Calculations on orthorhombic Cu3Pd4Pt in Pmmm with DFT (PBEsol) yield a ΔEf of -0.1 eV per atom. Calculations on CoNiSi in P63/mmc with SevenNet-l3i5 (machine-learned potential) yield a ΔEf of -0.5 eV per atom. With SCAN+rVV10, we obtain for tetragonal Cu5Co3 in P4/mmm a ΔEf of 0.1 eV per atom. With HSE06 hybrid DFT, we obtain for monoclinic AuNaTeSe2 in C2/c (remark: doubtful: it includes the strain energy of another functional's geometry) a ΔEf of -0.4 eV per atom. Calculations on trigonal InCuSc2O5 in P3m1 with DFT-LDA (remark: doubtful: it includes the strain energy of another functional's geometry) yield a ΔEf of -2.6 eV per atom. With DFT (PBEsol), we obtain for trigonal Al2Ni3RhHf2 in P3m1 a ΔEf of -0.7 eV per atom. With DFT (PBEsol), we obtain for hexagonal Ca3Sr3As4P2 in P-62m a ΔEf of -1.1 eV per atom. With DFT (PBEsol), we obtain for tetragonal HfCa2O4 in I4/mmm a ΔEf of -3.2 eV per atom.